Simulation summary

formula; system; method; remark; result
amorphous phase of InGaZnO4 (3 K/ps quench); "O atom (of a hydroxyl; neighbours Zn at 1.88 Å (which has 4 O), In at 2.20 Å (6 O); H at 0.997 Å; 1.0 Å from the defect) at an O vacancy holding two H (charge +2; as one H on metal and a hydroxyl; the missing O was bonded to 1 In, 1 Ga and 2 Zn; nearest metals Ga at 1.9 Å, Zn at 2.1 Å, Zn at 2.5 Å, In at 2.6 Å and Ga at 3.5 Å)"; r²SCAN; "such values missed their lab check; a learned potential made the glass; includes a lasting rearrangement of the glass"; "¹⁷O QCC (C_Q) -4.13 MHz; electric-field-gradient (EFG) asymmetry η 0.62"
amorphous In-Ga-Zn-O (In:Ga:Zn = 5:1:3); O atom (bonded to 3 In and 1 Ga at 2.13 to 2.20 Å), defect-free quenched configuration #4; LAK on r2SCAN geometries; "such values missed their lab check; a learned potential made the glass"; ¹⁷O QCC (C_Q) -1.67 MHz
Ga2O3 in the amorphous phase; "O atom (bonded to 3 Ga; to 4 Ga without the defect; 3.26 Å from the defect) at an O vacancy (charge +2; the missing O was bonded to 3 Ga; nearest metals Ga at 2.2 Å, Ga at 2.4 Å, Ga at 2.7 Å, Ga at 3.4 Å and Ga at 3.5 Å)"; LAK on r2SCAN geometries; "such values missed their lab check; a learned potential made the glass"; ¹⁷O QCC (C_Q) 3.53 MHz
non-crystalline In-Ga oxide of metal composition In:Ga = 1:1; O atom (bonded to 1 In and 2 Ga at 1.86 to 2.13 Å), defect-free quenched configuration #3; HSE06 on r2SCAN geometries; "such values missed their lab check; a learned potential made the glass"; ¹⁷O QCC (C_Q) 5.48 MHz
amorphous In-Ga-Zn-O (In:Ga:Zn = 1:3:2); "O atom (bonded to 2 Ga and 1 Zn; 2.81 Å from the defect) at an O vacancy holding one H (charge -1; as H on metal; the missing O was bonded to 2 Ga and 1 Zn; nearest metals Zn at 1.2 Å, Ga at 1.8 Å, Ga at 2.2 Å, Zn at 3.1 Å and Zn at 3.6 Å)"; HSE06 on r2SCAN geometries; "such values missed their lab check; a learned potential made the glass; metals trap two of the electrons, and in HSE06 such forms are almost never as stable as charge +1; includes a lasting rearrangement of the glass"; ¹⁷O QCC (C_Q) 6.14 MHz
amorphous In-Ga-Zn-O (In:Ga:Zn = 1:1:4); O atom (bonded to 1 Ga and 2 Zn at 1.85 to 1.90 Å), defect-free quenched configuration #3; LAK on r2SCAN geometries; "such values missed their lab check; a learned potential made the glass"; ¹⁷O QCC (C_Q) 3.54 MHz
amorphous In-Ga-Zn-O (In:Ga:Zn = 2:2:1); "O atom (bonded to 2 In and 1 Ga; 3.04 Å from the defect) at interstitial H (charge +1; as a hydroxyl; nearest metals Ga at 2.5 Å, Zn at 2.6 Å, In at 2.8 Å, In at 2.8 Å and In at 3.0 Å)"; LAK on r2SCAN geometries; "such values missed their lab check; a learned potential made the glass"; ¹⁷O QCC (C_Q) 5.27 MHz
non-crystalline In-Zn oxide of metal composition In:Zn = 1:2; "O atom (bonded to 3 Zn; 3.64 Å from the defect) at an O vacancy (charge 0; the missing O was bonded to 2 In and 2 Zn; nearest metals In at 1.5 Å, Zn at 1.9 Å, In at 2.6 Å, Zn at 3.0 Å and Zn at 3.0 Å)"; HSE06 on r2SCAN geometries; "such values missed their lab check; a learned potential made the glass"; ¹⁷O QCC (C_Q) 4.78 MHz
amorphous In-Ga-Zn-O (In:Ga:Zn = 2:1:1); "O atom (bonded to 3 In and 1 Ga; 3.13 Å from the defect) at an O vacancy (charge 0; the missing O was bonded to 2 In and 1 Ga; nearest metals Ga at 1.6 Å, In at 1.7 Å, In at 2.2 Å, Zn at 3.8 Å and In at 3.9 Å)"; HSE06 on r2SCAN geometries; "such values missed their lab check; a learned potential made the glass"; ¹⁷O QCC (C_Q) -2.26 MHz
amorphous In-Ga-Zn-O (In:Ga:Zn = 5:1:6); "O atom (bonded to 2 In and 1 Zn; to 2 In and 2 Zn without the defect; 2.73 Å from the defect) at an O vacancy holding one H (charge -1; as H on metal; the missing O was bonded to 2 In and 2 Zn; nearest metals In at 1.6 Å, In at 1.9 Å, In at 2.5 Å, Zn at 2.5 Å and Zn at 2.8 Å)"; LAK on r2SCAN geometries; "such values missed their lab check; a learned potential made the glass; it may ionize in a larger cell; metals trap two of the electrons, and in HSE06 such forms are almost never as stable as charge +1; includes a lasting rearrangement of the glass"; ¹⁷O QCC (C_Q) 2.36 MHz
amorphous In2O3; "O atom (bonded to 4 In; 2.22 Å from the defect) at interstitial H (charge -1; as a hydroxyl; nearest metals In at 2.5 Å, In at 2.5 Å, In at 2.6 Å, In at 2.8 Å and In at 2.8 Å)"; LAK on r2SCAN geometries; "such values missed their lab check; a learned potential made the glass; it may ionize in a larger cell; metals trap two of the electrons, and in HSE06 such forms are almost never as stable as charge +1; includes a lasting rearrangement of the glass; the sign means little, as η is near 1"; ¹⁷O QCC (C_Q) -1.15 MHz
non-crystalline In-Zn oxide of metal composition In:Zn = 1:1; "O atom (bonded to 4 In; 3.50 Å from the defect) at an O vacancy (charge +2; the missing O was bonded to 4 In; nearest metals In at 1.8 Å, In at 2.3 Å, In at 2.7 Å, In at 2.7 Å and In at 3.4 Å)"; LAK on r2SCAN geometries; "such values missed their lab check; a learned potential made the glass; the structure isn't a minimum in HSE06; includes a lasting rearrangement of the glass"; ¹⁷O QCC (C_Q) -2.15 MHz